First-principles data

Calculations on a V_O center in sinoite (disilicon dinitride oxide) (q = -2) with DFT-r2SCAN (remark: such values missed their lab check) yield an O 1s binding energy shift relative to defect-free bulk in the initial-state approximation (single atom 3.4 Å from the defect centre) of -1.25 eV, a N 1s binding energy shift relative to defect-free bulk in the initial-state approximation (single atom 3.6 Å from the defect centre) of -1.16 eV, an O 1s binding energy shift relative to defect-free bulk in the initial-state approximation (single atom 3.6 Å from the defect centre) of -1.58 eV, a N 1s binding energy shift relative to defect-free bulk in the initial-state approximation (single atom 3.7 Å from the defect centre) of -1.72 eV and a N 1s binding energy shift relative to defect-free bulk in the initial-state approximation (single atom 4.9 Å from the defect centre) of -1.73 eV.
Calculations on V_Hf-V_O in monoclinic hafnium oxide (charge state -2, at the O site coordinated by 3 Hf at 2.04–2.14 Å) with DFT-r2SCAN (remark: such values missed their lab check) yield an initial-state ΔE_B(O 1s) w.r.t. perfect crystal (one atom at r = 3.1 Å from defect center, 2nd highest value of 3 site types at this r) of -0.10 eV, an initial-state O 1s core-level binding-energy shift relative to the perfect crystal (single atom 3.1 Å from the defect center, highest value among 3 inequivalent sites at that distance) of 0.17 eV, an initial-state O 1s core-level binding energy shift relative to the pristine crystal, averaged over 2 atoms at 3.3 Å from the defect center (lower value of 2 inequivalent site types at that distance) of -1.21 eV, an O 1s BE shift vs. defect-free bulk in the initial-state approximation (single atom 3.3 Å from the defect centre, higher-valued of 2 environments at this distance) of -0.28 eV and an O 1s binding energy shift relative to defect-free bulk in the initial-state approximation (single atom 4.1 Å from the defect centre) of -0.24 eV.
With DFT-r2SCAN, we obtain for S on O's site in α-quartz SiO2 (space group P3221) (charge +2) (remark: such values missed their lab check; metastable, as the same atoms form a lower defect) an initial-state O 1s core-level binding energy shift relative to pristine bulk for an atom 3.3 Å from the defect center (3rd highest value among 3 inequivalent site types at that distance) of 1.39 eV, an initial-state ΔE_B(O 1s) w.r.t. perfect crystal (one atom at r = 3.3 Å from defect center, 2nd highest value of 3 site types at this r) of 1.56 eV, an initial-state O 1s core-level binding-energy shift relative to the perfect crystal (single atom 3.3 Å from the defect center, highest value among 3 inequivalent sites at that distance) of 2.13 eV and an O 1s binding energy shift relative to defect-free bulk in the initial-state approximation (single atom 3.4 Å from the defect centre) of 2.07 eV.
With DFT-r2SCAN, we obtain for a Ga_Hf center in ordered Hf0.5Zr0.5O2 (space group No. 7) (ferroelectric orthorhombic phase with alternating (001) planes of Hf and Zr, q = -1) (remark: such values missed their lab check) an O 1s binding energy shift relative to defect-free bulk in the initial-state approximation (single atom 1.9 Å from the defect centre) of -0.12 eV, a ΔE_B(O 1s) relative to the perfect crystal (initial state, mean of 2 atoms 2.0 Å from the defect centre) of -0.18 eV, an initial-state O 1s core-level binding-energy shift relative to the perfect crystal (single atom 2.1 Å from the defect center, lower value of the 2 inequivalent sites at that distance) of -0.32 eV, an O 1s BE shift vs. defect-free bulk in the initial-state approximation (single atom 2.1 Å from the defect centre, higher-valued of 2 environments at this distance) of -0.23 eV, an O 1s binding energy shift relative to defect-free bulk in the initial-state approximation (single atom 2.3 Å from the defect centre) of -0.34 eV and an O 1s binding energy shift relative to defect-free bulk in the initial-state approximation (single atom 2.7 Å from the defect centre) of -0.63 eV.
Calculations on a Si_Al center in corundum (alumina) (q = -1) with DFT-r2SCAN (remark: such values missed their lab check) yield a ΔE_B(O 1s) relative to the perfect crystal (initial state, mean of 3 atoms 1.7 Å from the defect centre) of 0.57 eV, a ΔE_B(O 1s) relative to the perfect crystal (initial state, mean of 3 atoms 2.6 Å from the defect centre) of -1.53 eV, a ΔE_B(O 1s) relative to the perfect crystal (initial state, mean of 3 atoms 3.1 Å from the defect centre) of -0.59 eV and an O 1s binding energy shift relative to defect-free bulk in the initial-state approximation (single atom 4.5 Å from the defect centre) of -0.69 eV.
Calculations on a Ga_Zr center in monoclinic zirconia (space group No. 14) (q = -1) with DFT-r2SCAN (remark: such values missed their lab check) yield an O 1s binding energy shift relative to defect-free bulk in the initial-state approximation (single atom 2.7 Å from the defect centre) of -0.75 eV, an O 1s binding energy shift relative to defect-free bulk in the initial-state approximation (single atom 3.6 Å from the defect centre) of -0.19 eV and an O 1s binding energy shift relative to defect-free bulk in the initial-state approximation (single atom 3.7 Å from the defect centre) of -0.12 eV.
With DFT-r2SCAN, we obtain for F_O-Ga_In in bixbyite indium oxide (space group No. 206) (charge state +1, at the In site coordinated by 6 O at 2.13–2.23 Å) (remark: such values missed their lab check) an initial-state O 1s core-level binding-energy shift relative to the perfect crystal (single atom 2.0 Å from the defect center, lower value of the 2 inequivalent sites at that distance) of 0.52 eV, an O 1s BE shift vs. defect-free bulk in the initial-state approximation (single atom 2.0 Å from the defect centre, higher-valued of 2 environments at this distance) of 0.61 eV, an O 1s binding energy shift relative to defect-free bulk in the initial-state approximation (single atom 2.1 Å from the defect centre) of 0.57 eV, an O 1s binding energy shift relative to defect-free bulk in the initial-state approximation (single atom 2.8 Å from the defect centre) of 0.34 eV, an O 1s binding energy shift relative to defect-free bulk in the initial-state approximation (single atom 3.2 Å from the defect centre) of 0.40 eV and an O 1s binding energy shift relative to defect-free bulk in the initial-state approximation (single atom 3.3 Å from the defect centre) of 0.49 eV.
Calculations on a Zn_Hf center in hafnon (hafnium silicate) (q = -2) with DFT-r2SCAN (remark: such values missed their lab check) yield a ΔE_B(O 1s) relative to the perfect crystal (initial state, mean of 4 atoms 2.1 Å from the defect centre) of -1.16 eV and a ΔE_B(O 1s) relative to the perfect crystal (initial state, mean of 4 atoms 2.4 Å from the defect centre) of -1.29 eV.